Computed values

According to HISS, an extra carbon atom in an interstitial position near the Al2O3/SiC(0001) boundary (4H polytype) (4H-SiC(000-1)/a-Al2O3, C face, interface 2, 1.7 Å into a-Al2O3, with 1 Al + 2 O nearest neighbours in charge state 0 and 2 Al + 1 O in charge state -4) (remark: one site in one model; one charge is only metastable; the glass itself may hold the carrier; includes a wider rearrangement of the stack; involves a charge that breaks a bond of the interface's own; the defect moves or rebonds away from this site; not converged with the cell's size; the same calculation in HSE06 missed its lab check) has a position of the -2/-3 charge transition level relative to the valence-band maximum of 4H-SiC of 3.72 eV.

At the r²SCAN level, La_Si near the interface of SiO2 with the polar (0001) and (000-1) faces of 4H-SiC (C-coordinated site (CN = 4) in 4H-SiC, d = 0.9 Å from interface 2, (000-1) C face in contact with SiO2) (remark: one site in one model; a metastable level in HSE06; includes a wider rearrangement of the stack; not converged with the cell's size; its depth differs with its charge) shows a position of the -2/-3 charge transition level relative to the valence-band maximum of 4H-SiC of 0.50 eV.